Calculated properties

* MgLaSn (#139): PET-OMat-S (machine-learned potential) (remark: without LO-TO splitting) highest zone-center phonon frequency 209 cm-1